[r2SCAN meta-GGA] copper nickel zinc germanide CuNiZn2Ge in P2/c, superlattice with 2/2 periodicity: ΔH_f = -0.12 eV/atom